Simulation summary

BiPtSb (space group No. 146), biaxially strained by -1.5% in the (0001) plane | PBEsol | volume: 23.6 Å³/atom
LiAgSbNi₃O₈ (space group No. 160) | PET-OMat-S (machine-learned potential) | volume: 11.5 Å³/atom
VAlBa₂O₆ (space group No. 25) | PET-OMat-S (machine-learned potential) | volume: 12.7 Å³/atom
GaScO₃ (space group No. 12) | MACE-MPA-0 (machine-learned potential) | volume: 11.4 Å³/atom